First-principles data

crystal, symmetry, case, functional, remark, result
Mo (molybdenum), Im-3m, "W randomly substituted for Mo, defect-to-lattice-site ratio 6.0:100", r2SCAN on PBEsol geometries, -, approximate relative contribution of molybdenum to the PDOS at EF 95 %; approximate relative contribution of tungsten to the PDOS at EF 5 %
Al(C2H5)3 adsorbed on Al/Co-terminated CoAl(110) precovered with 2.2 CH2CHCH2 per nm², -, 0.91 nm² cell, rev-vdW-DF2, an adsorbed state may be short-lived, adsorbate net charge from Bader charge analysis -0.13 e; work function shift upon adsorption 0.38 eV; ω_max of the adsorbate (harmonic) 2996 cm-1
C, Fd-3m, "Be on C's site next to Ge on C's site, charge -1, spin 1/2, about C3v symmetry, nucleus: C with 3 C at 1.51 to 1.52 Å and 1 Ge at 1.80 Å, 1.8 Å from the atom with the most spin, mean of 3 alike", DFT-HSE06, -, principal ¹³C hyperfine coupling constant of smallest magnitude 7.54 MHz; middle principal component of the carbon-13 HFC tensor (ordered by magnitude) 7.63 MHz; A(¹³C) principal value (largest in magnitude) 16.3 MHz; core-polarization contribution to the ¹³C isotropic hyperfine coupling constant -2.25 MHz
a single Al adatom on Rh(111) under 1.5% of biaxial tension, -, -, transition-state theory on r2SCAN+rVV10 with PBEsol's prefactor, not checked against measurements; the slab's magnetism may be an artefact, adatom hop rate per path along the easy diffusion direction at 25 °C 5.4e+08 s⁻¹; adatom hop rate per path along the easy diffusion direction at 100 °C 3.3e+09 s⁻¹; adatom hop rate per path along the easy diffusion direction at 250 °C 2.6e+10 s⁻¹; adatom hop rate per path along the easy diffusion direction at 400 °C 8e+10 s⁻¹
adlayer of vtms on Al/Cu-terminated θ-CuAl2(101), -, "1.88 nm² cell, vtms: vinyltrimethylsilane, SiC5H12", rev-vdW-DF2, the surface itself rearranges, "φ (coverage 3.2 nm⁻²) 4.10 eV; mean net charge per adsorbate from Bader analysis, coverage 3.2 per nm² -1.05 e"
H interstitial in amorphous In-Ga-Zn-O (In:Ga:Zn = 5:1:6), -, "162-atom supercell, sample 2", HSE06 + transition-state theory with r2SCAN prefactors, "a learned potential made the glass; the activation energy is too high, to judge by measurements", "log10 of the pre-exponential factor of the diffusion coefficient in cm²/s, q = +1, from 100 to 400 °C -2.2"
"solution-phase reaction Si(OH)3(OSi(OSiH3)3) + H3PO4 = Si(OH)3(OP(O)(OH)2) + Si(OH)(OSiH3)3 (as written, in water)", -, "non-ionized species at 1 mol·L⁻¹ in pure water, solvent not modeled explicitly", PBE0-D3(BJ)/SMD//B3LYP-D4, checked against only a few measurements, reaction free energy at 25 °C 11.4 kJ/mol
Mo(110)/double-layer graphene coincidence interface containing Cu, -, "solute density one per 1.12 nm², 16:22 coincidence cell, 6.2° rotation, graphene strained by -0.1% and -2.6%", rev-vdW-DF2, "not checked against measurements; an idealized interface, with no sites tried inside the graphene", "lowest segregation energy, referenced to a substitutional site in bulk Mo (negative values favour segregation) -0.93 eV"
IrO2 (iridium oxide), P42/mnm, "V_Ir–Cl complex, Cl coordinated by 4 O", DFT-r2SCAN, "rough, from a coarse k-mesh", defect relaxation volume 5.5 Å3
single hydrogen adatom on a bare NiAl(110) surface, -, -, transition-state theory on rev-vdW-DF2 with r2SCAN+rVV10's prefactor, the same calculation in r2SCAN+rVV10 missed its lab check on barriers, single-path hopping rate in the second most favorable direction at 25 °C 41 s⁻¹; single-path hopping rate in the second most favorable direction at 100 °C 8300 s⁻¹; single-path hopping rate in the second most favorable direction at 250 °C 3.6e+06 s⁻¹; single-path hopping rate in the second most favorable direction at 400 °C 1.1e+08 s⁻¹
α-quartz germania, P3121, "nitrogen-hydrogen pair (N_O–H_i), charge +1, spin 1/2, about C1 symmetry, nucleus: O with 2 Ge at 1.74 to 1.75 Å, 3.16 Å from the atom with the most spin", r2SCAN on HSE06 geometries, -, e²qQ/h for ¹⁷O -7.04 MHz; Voronoi spin population of the atom 0.016 electrons
adsorbed SiH3N(CH3)2 → adsorbed SiH2N(CH3)2 + adsorbed H on Ni/Si-terminated NiSi(111) bearing 0.6 iPr-dad ligands per nm², -, "1.54 nm² cell, iPr-dad: 1,4-diisopropyl-1,4-diazabutadiene", optB88-vdW//rev-vdW-DF2, the same calculation in rev-vdW-DF2 missed its lab check on clean surfaces' barriers; an adsorbed state may be short-lived, "forward barrier Ea,fwd, referenced to the adsorbed reactant 0.08 eV"